Computed values

Task: estimate the r2SCAN ΔSCF on r2SCAN+rVV10 geometries result for a C atom (bonded to 3 H and Pt; one of 2 alike) of intact adsorbed Pt(MeCp)Me3 on clean (-111) face of HfO2 in the monoclinic phase (coverage 0.76 per nm²) (remark: its lab check passed, but had no case like this).
Answer: C 1s binding energy (referenced to the vacuum level of the adsorbate-free surface, calibrated to one measured line) 289.29 eV

Task: estimate the rev-vdW-DF2 result for the elementary step Co(CO)4* → Co(CO)3* + CO* on CoSi(100) (Co/Si termination) precovered with 6.8 Cl per nm² (1.17 nm² cell) (remark: this method missed its lab check on clean surfaces' barriers; the surface itself rearranges; the layer rearranges into a higher form than its reference, and a lower one may exist).
Answer: saddle-point energy with respect to the gaseous reactant -1.85 eV

Task: estimate the PBEsol ΔSCF on r2SCAN+rVV10 geometries result for a C atom (in C5H5Mn; bonded to H, 2 C and Mn; one of 5 alike) of the adsorbed product of the step O-H* + MnCp2 → O-Mn(C5H5)* + CpH on silanol-terminated SiO2 (α-cristobalite, (101) face) with 4.9 single ≡Si–OH sites per nm² (coverage 0.61 per nm²) (remark: not checked against measurements; the product may have lower forms).
Answer: C 1s CLS relative to C coordinated to 4 H in an isolated CH4 molecule -1.00 eV

Q: What does PBEsol on HSE06 geometries give for Pd on Ti's site in tetragonal SrTiO3 in I4/mcm (charge -2, spin 1, about Ci symmetry, nucleus: Ti with 6 O at 1.80 to 2.02 Å, 3.89 Å from the atom with the most spin, mean of 2 alike) (remark: not checked against measurements; some of the distortion may be the host's own)?
A: The C_Q(⁴⁷Ti) is -26.3 MHz.